r2SCAN+rVV10 predicts that NaEu(C2O4)(SO3)·3H2O (P-1, #2) has an E_form of -1.54 eV atom⁻¹. r2SCAN+rVV10 gives C20H14ClFeNO2 (P-1, #2) a N 2p orbital occupancy per atom of 3.2, a centroid of the occupied N 2p PDOS (E_VBM = 0) of -6.23 eV, a H 1s orbital occupancy per atom of 0.7, a centroid of the occupied H 1s PDOS (E_VBM = 0) of -6.84 eV, a Fe 3d orbital occupancy per atom of 6.7 and a centroid of the occupied Fe 3d PDOS (E_VBM = 0) of -0.58 eV. r2SCAN+rVV10 gives K4La3CeS8 (R-3m, #166) a spacing between the uppermost valence band and the next one of like spin of 2.03 eV and an energy separation between the spin-up and spin-down valence-band maxima of 2.01 eV. r2SCAN with spin–orbit coupling gives Pb2CdO2ICl (Cm) an Eg (r2SCAN+SOC) of 2.20 eV.